Computed values

Calculations on LaTlSe2 (R-3m) with DFT-r2SCAN (remark: without LO-TO splitting) yield a highest phonon wavenumber at q = 0 (without LO–TO splitting) of 153 cm^-1. With DFT-HSE06, we obtain for In4S2Te3Se (P1, triclinic) (under biaxial strain of +2% in the (010) plane, other dimensions fixed) (remark: without LO-TO splitting) a highest phonon wavenumber at q = 0 (without LO–TO splitting) of 342 cm^-1. Calculations on GaAl5P5As (Cm) (+2% biaxial strain in the (001) plane, other dimensions held) with DFT-PBEsol (remark: without LO-TO splitting) yield a highest phonon wavenumber at q = 0 (without LO–TO splitting) of 422 cm^-1. Calculations on Sc2AgAl (P4/mmm) with DFT-HSE06 (remark: without LO-TO splitting) yield a highest phonon wavenumber at q = 0 (without LO–TO splitting) of 274 cm^-1.